formula; symmetry; case; method; remark; result
Ca3Sc2O6; I4/mmm; -; LDA; -; hole effective mass (harmonic mean over directions) 1.181 mₑ
CaTiAs2O8; C2/m; -; PBEsol; doubtful; hole effective mass (harmonic mean over directions) 3.074 mₑ
YZn2SbO6; R3; -; optB88-vdW; doubtful; hole effective mass (harmonic mean over directions) 3.772 mₑ
Mg6SeS2Te3; P31m; +1% biaxial strain in the (0001) plane, other dimensions held; PBEsol; doubtful; hole effective mass (harmonic mean over directions) 0.471 mₑ
CaLiBi; P4/nmm; -; LDA; -; hole effective mass (harmonic mean over directions) 0.157 mₑ
cubic K2TeBr6; Fm-3m; -1% strain applied along the [001] axis; PBEsol; doubtful; hole effective mass (harmonic mean over directions) 1.368 mₑ
Ag2SbScSe4; Ama2; -; EV93; -; hole effective mass (harmonic mean over directions) 0.412 mₑ
Li5HF4; R-3m; +4.5% biaxial strain in the (0001) plane; SG4; -; "hole effective mass (harmonic mean over directions) 1.602 mₑ; strain energy 12.51 meV/atom; direction-averaged in-plane stress σip (positive for tension) 5.821 GPa"
Rb2FeBr5; I4mm; -; PBEsol; "not the ground state; doubtful: the gap is so narrow that the bands may be inverted"; hole effective mass (harmonic mean over directions) 2.288 mₑ
BaCdH4F8; F222; -; r2SCAN; doubtful; hole effective mass (harmonic mean over directions) 4.926 mₑ
NaO2I; C2/c; -; r2SCAN; -; hole effective mass (harmonic mean over directions) 3.538 mₑ
C26H16O2; P21/c; under biaxial strain of +3% in the (010) plane; r²SCAN+D3(BJ); -; hole effective mass (harmonic mean over directions) 2.202 mₑ